DFT results

* nonpolar o-phase (Pbcn) Hf0.5Zr0.5O2 (100) film with 6 layers of metal ions and vacuum on both sides, indexed on a 4.9 × 5.7 × 5.2 Å cell, Hf and Zr in alternate planes, in-plane lattice relaxed, with areas as cut, bare: one-shot HSE06 on r²SCAN+rVV10 orbitals and geometries (remark: not checked against measurements; the k-mesh can miss a band edge) two-surface average ionization energy (IE) 8.53 eV, EA (average of both surfaces) 2.65 eV, computed band-gap energy (counting any surface states) 5.88 eV
* gaseous [MoI4]2: PBE0-D3(BJ) (remark: a ground state's spin is unsure) shortest centre–ligand Mo–I bond length 2.580 Å, longest center-to-ligand Mo-I distance 2.919 Å, IAO atomic charge at the Mo center 0.64 e, atoms-in-molecules (AIM) charge of the central Mo atom 1.24 e, distance between the two central atoms 4.144 Å
* *CH3I → *CH3 + *I on C54-TiSi2(111) (Si-terminated): optB88-vdW//rev-vdW-DF2 (remark: not checked against measurements) reaction energy for separately adsorbed reactants and products -1.12 eV
* a-InGaZnO (In:Ga:Zn = 1:3:6), Ga atom (bonded to 4 O; 3.98 Å from the defect) at an O vacancy (charge 0; the missing O was bonded to 1 Ga and 3 Zn; nearest metals Zn at 2.1 Å, Zn at 2.1 Å, Zn at 2.5 Å, Ga at 2.6 Å and Ga at 3.1 Å): r²SCAN (remark: not checked against measurements; a learned potential made the glass; with the core hole its sign may differ) initial-state chemical shift of the Ga 1s binding energy from its mean in the defect-free film 0.18 eV, Ga 1s binding energy shift in the initial-state approximation, relative to the same atom without the defect 0.10 eV
* clean Al(111) surface, Cl atom (in Cl3MoO; bonded to Mo, and to Al of the surface; one of 3 alike) of the adsorbed product of the step MoOCl4 → MoOCl3* + Cl*, adsorption density 0.91 nm⁻²: r²SCAN+rVV10 (remark: the product may have lower forms) Cl-Mo bond distance 2.47 Å, r(Cl_ads–Al_surf) 2.34 Å, height above the topmost non-hydrogen atom of the adsorbate-free surface 2.6 Å
* a-TiO2 (4.1 OH/nm²), MoCl5 adsorbed on a full inhibitor layer of butanethiol (bound by BuSH + OH* → C4H9S* + H2O; 2.7 per nm²), 1.46 nm² supercell, gas pressure 10 Pa: transition-state theory on HSE06-D3(BJ)//r²SCAN+rVV10 (remark: not checked against measurements; one patch of a glass that a learned potential made; with estimated vibrations) lg θeq for molecular adsorption at 400 °C, with no reactions considered -1.5
* Hf(NEt2)4 adsorbed on amorphous Si3N4 with 4.3 NH2 and 4.3 NH per nm², undissociated, 0.43 molecules/nm²: r²SCAN+rVV10 (remark: one small patch, and a learned potential made the glass; the surface is metastable, as it has a lower form) closest nonbonded contact between adsorbate Hf and surface H 2.90 Å, largest change in hafnium-nitrogen bond length on adsorption 0.014 Å, largest change in carbon-hydrogen bond length on adsorption 0.010 Å
* initially bare amorphous HfO2, after adsorbing 10.0 HF per nm², 1.20 nm² cell: rev-vdW-DF2//r²SCAN+rVV10 (remark: a rebuilt layer, which a real surface needn't reach; one patch of a glass that a learned potential made) E_vac(modified) − E_vac(unmodified), each relative to the potential deep in the slab 0.04 eV
* gas-phase dissociative electron attachment e⁻ + CuF(vtms) → Cu(vtms)⁻ (as loosely held pieces) + F, vtms: vinyltrimethylsilane: PBE0-D3(BJ)//ωB97X-D3(BJ) (remark: not checked against measurements) 0 K thermochemical limit for the reaction 4.63 eV
* a-InGaZnO (In:Ga:Zn = 2:1:1), In atom (with a share of the trapped electrons; neighbours O at 2.12, 2.25, 2.26 and 2.30 Å; nearest metal Zn at 2.90 Å; 2.6 Å from the defect) at interstitial H (charge -1; as a hydroxyl; nearest metals In at 2.6 Å, Zn at 2.6 Å, In at 2.6 Å, In at 2.6 Å and Zn at 2.7 Å): LAK ΔSCF on r²SCAN geometries (remark: not checked against measurements; a learned potential made the glass; it may ionize in a larger cell; metals trap two of the electrons, and in HSE06 such forms are almost never as stable as charge +1; without the cell's charged background, about 0.2 eV higher per unit of positive charge) In 3d core-level binding energy shift relative to the In average in the defect-free film -0.80 eV
* bare Cu(111) surface, ordered monolayer of the alkyne C20H38 (R-C≡CH → RCC* + ½ H2, R = octadecyl), grafting density 5.21 molecules/nm², 2 per simulation cell: rev-vdW-DF2 (remark: this kind of calculation missed its lab check) adlayer thickness from the outermost atom of the uncoated surface to that of the adsorbates, disregarding hydrogen 22.0 Å
* LaNi2Al3 (Cmcm), r²SCAN geometry, cell setting with c < b < a: r²SCAN + Boltzmann transport with a constant mean free path (remark: this method missed its lab check; the mean Hall coefficient's sign depends on the scattering that is assumed; the bands' parts of the mean Hall coefficient nearly cancel, so unequal scattering could change even its sign) initial slope dρ_H/dB of the ordinary Hall resistivity for B ∥ a at 295 K (negative if electron-like) 3.23 ×10⁻¹⁰ m³/C, normal Hall coefficient at 295 K (low field along b, negative for n-type conduction) 2.20 ×10⁻¹⁰ m³/C, ordinary Hall coefficient R0 in the low-field limit (T = 295 K, H ∥ c, negative for electrons) -6.78 ×10⁻¹⁰ m³/C, ordinary Hall coefficient R0 in the weak-field limit at 295 K, averaged over directions (negative for electron-like carriers) -0.449 ×10⁻¹⁰ m³/C